DFT results

Calculations on the (010) surface of Mn2CoNiP2 in No. 11 (thickness t = 5.1 Å) with DFT (PBEsol) yield an electronic density of states near the Fermi level (within about 0.2 eV) of 0.722 states/eV per atom, a spin polarization P close to the Fermi level of -7.93 % and a maximum local spin moment of 2.972 μB. Calculations on a (110) slab of titanium nitride (TiN) (thickness ≈ 9 Å) with revPBE yield an electronic density of states near the Fermi level (within about 0.2 eV) of 0.404 states/eV per atom. Calculations on the (100) surface of TaNiAl2 in No. 119 (thickness t = 7.5 Å) with DFT (PBE) yield an electronic density of states near the Fermi level (within about 0.2 eV) of 0.774 states/eV per atom. With WC, we obtain for the (010) surface of TaW in No. 65 (thickness t = 4.6 Å) an electronic density of states near the Fermi level (within about 0.2 eV) of 1.302 states/eV per atom. Calculations on the (11-20) surface of WMoN2 in No. 156 (thickness t = 7.0 Å) with DFT (PBE) yield an electronic density of states near the Fermi level (within about 0.2 eV) of 0.557 states/eV per atom. Calculations on a (10-10) slab of niobium nitride (NbN) (t ≈ 8 Å, outermost Nb atoms replaced with Zr) with DFT (PBE) yield an electronic density of states near the Fermi level (within about 0.2 eV) of 0.419 states/eV per atom. With DFT (r2SCAN), we obtain for TiNbRu2 in No. 225 (remark: doubtful) an electronic density of states near the Fermi level (within about 0.2 eV) of 0.794 states/eV per atom. Calculations on the (001) surface of PdNi in C2/m (8.6 Å film) with DFT (PBEsol) yield an electronic density of states near the Fermi level (within about 0.2 eV) of 1.491 states/eV per atom, a spin polarization P close to the Fermi level of -75.37 % and a maximum local spin moment of 0.846 μB.